Simulation summary

Calculations on V diffusion along the (10-12)[1-210] symmetric tilt grain boundary in hcp Ru with PBEsol (remark: the same calculation in r2SCAN missed its lab check; may depend on the cell's width) yield an activation energy in the easiest direction minus the bulk value of -1.17 eV and a ΔQ + E_seg for the direction of lowest activation energy, with ΔQ = Qgb − Q_bulk of -1.58 eV.
Calculations on S diffusion along the Σ9 (221)[1-10] symmetric tilt grain boundary in fcc Rh with RPBE (remark: the same calculation in r2SCAN missed its lab check; may depend on the cell's width) yield an activation energy in the easiest direction minus the bulk value of -1.41 eV and a ΔQ + E_seg for the direction of lowest activation energy, with ΔQ = Qgb − Q_bulk of -2.89 eV.